First-principles data

Crystal, Theory, Remark, Energy barrier for Al interstitial or interstitialcy migration along [22-1] [eV]
intergranular diffusion of Al along the Σ9 (114)[1-10] symmetric tilt boundary in fcc Cu, PBEsol, the same calculation in r2SCAN missed its lab check; may depend on the cell's width, 0.70